First-principles data

Crystal; Space group; Functional; Average DOS within approximately ±0.4 eV of the Fermi level [states/eV per atom]
MgZrRuRh; P-43m; BEEF-vdW; 0.482